formula & system & theory & remark & migration barrier of the interstitial N (along [2-1-10]) [eV] & migration barrier of the interstitial N (along [01-10]) [eV] \\
\hline
N diffusion along the coincidence interface of Ru(0001) with O-terminated α-quartz SiO2(0001) & 13:4 heterointerface supercell, azimuthal angle 13.9°, misfit strain of -0.9% and -0.9% accommodated in SiO2 & GGA-PBEsol & the same calculation in r2SCAN missed its lab check; an idealized interface; some host atoms leave their sites in the lowest form & 2.20 & 2.20 \\